| formula | symmetry | system | theory | surface energy [J/m²] |
|---|---|---|---|---|
| nickel(II) metaphosphate (NiP2O6) | C2/c | (001) slab, terminated by a half layer of O, with a half layer of Ni, P, O, a half layer of O and O beneath | r2SCAN+U | 0.85 |
| CeBS3 | Pna21 | (110) surface, ending in B over 2 S | r2SCAN meta-GGA | 0.54 |
| Ca6Al2O | C2/m | (31-1) slab, Ca-terminated, with Ca and Ca beneath | r2SCAN meta-GGA | 0.60 |
| palladium(IV) oxide (PdO2) | Pnnm | (100) slab, O-terminated, with Pd beneath | r2SCAN meta-GGA | 1.60 |
| LuAlO3 | Pnma | (001) surface, ending in 2 O over O | r2SCAN meta-GGA | 1.90 |
| SrCu2Sn2 | C2/m | (100) slab, terminated by a half layer of Sr, with Sn beneath | r2SCAN meta-GGA | 0.80 |
| FeSi-type ruthenium monosilicide | - | (110) slab, Si-terminated, with RuSi beneath | r2SCAN meta-GGA | 2.38 |
| Pd5B2 | C2/c | (100) slab, Pd-terminated, with B beneath | r2SCAN meta-GGA | 1.65 |
| VRhZn | P4/nmm | (001) surface, ending in Zn over Rh | r2SCAN meta-GGA | 1.05 |
| CaMg2As2 | P-3m1 | (10-11) slab, Mg-terminated, with As beneath | r2SCAN meta-GGA | 0.60 |
| La4Ga2O9 | P2_1/c | (011) slab, O-terminated, with O and 2 Ga beneath | r2SCAN meta-GGA | 0.99 |
| CaZrGeO5 | P-1 | (10-2) surface, ending in O over O and O | r2SCAN meta-GGA | 1.02 |
| Heusler Co2FeGe | - | (111) slab, terminated by a half layer of Fe, with Co beneath | r2SCAN meta-GGA | 2.51 |
| AlZr4N3 | P63/mmc | (10-10) surface, ending in Al (out of AlZr2N2) over 2 Zr (out of Zr4N2), 2 N (out of AlZr2N2), AlZr2 (out of AlZr2N2), Zr2N2 (out of Zr4N2), Zr2N2 (out of AlZr2N2) and AlZr2N2 | r2SCAN meta-GGA | 1.78 |
| Bi(TeO3)I | P2_1/c | (100) slab, I-terminated, with Te beneath | r2SCAN+rVV10 | 0.17 |
| Tb6IrBr10 | P-1 | (001) slab, Br-terminated, with Br and Br beneath | r2SCAN+rVV10 | 0.21 |